With r2SCAN+SOC, we obtain for the point defect Hf_{Pd}× (site 1 of 4) in tetragonal HfPd9Sn2 in P4/mmm (supercell of 24 atoms) a density of states within about 0.4 eV of the Fermi level of 0.424 states/eV per atom.